We ran PET-MAD-S 1.6 (machine-learned potential) on YLuS$_{3}$ [Cmcm] (remark: without LO-TO splitting) and found that its ω$_{max}$(Γ) is 350 cm-1.
We ran DFT (PBEsol) on In$_{5}$N$_{2}$PAs$_{2}$ [Imm2] (remark: without LO-TO splitting) and found that its ω$_{max}$(Γ) is 483 cm-1.
We ran PET-MAD-S 1.6 (machine-learned potential) on TiTaSb [I4/mmm] (remark: without LO-TO splitting) and found that its ω$_{max}$(Γ) is 238 cm-1.
We ran rVV10 on Hf2TaSn2Se10 [C2/m] (remark: without LO-TO splitting) and found that its ω$_{max}$(Γ) is 210 cm-1.
When MoCo$_{2}$Pt [I$\bar{4}$m2] is calculated with DFT (PBEsol) (remark: without LO-TO splitting), the ω$_{max}$(Γ) is 236 cm-1.
We ran r2SCAN meta-GGA on Co$_{4}$NiIn$_{5}$ [P4/mmm] (remark: doubtful; without LO-TO splitting) and found that its ω$_{max}$(Γ) is 202 cm-1.
We ran PET-OMat-S (machine-learned potential) on PtPd$_{3}$Ag$_{2}$ [P2$_{1}$/m] (remark: without LO-TO splitting) and found that its ω$_{max}$(Γ) is 193 cm-1.
When PtPdTe$_{2}$Se$_{2}$ [Pc] is calculated with SevenNet-0 (machine-learned potential) (remark: without LO-TO splitting), the ω$_{max}$(Γ) is 139 cm-1.
We ran DFT (PBEsol) on Ni5As2 [Ibam] (remark: without LO-TO splitting) and found that its ω$_{max}$(Γ) is 329 cm-1.
We ran DFT (PBEsol) on MoAl$_{2}$ [Cmcm] (remark: without LO-TO splitting) and found that its ω$_{max}$(Γ) is 424 cm-1.
When MoPd$_{2}$Ge$_{3}$ [Pmc2$_{1}$] is calculated with PET-OMat-S (machine-learned potential) (remark: without LO-TO splitting), the ω$_{max}$(Γ) is 261 cm-1.
When ScTaO$_{4}$ [P2$_{1}$] is calculated with DFT (PBEsol) (remark: without LO-TO splitting), the ω$_{max}$(Γ) is 814 cm-1.